First-principles data

Task: estimate the MACE-MPA-0 (machine-learned potential) result for HfZr2TiO8 (space group Pm, No. 6) (external pressure of 1.5 GPa).
Answer: V/N 20.3 Å3/atom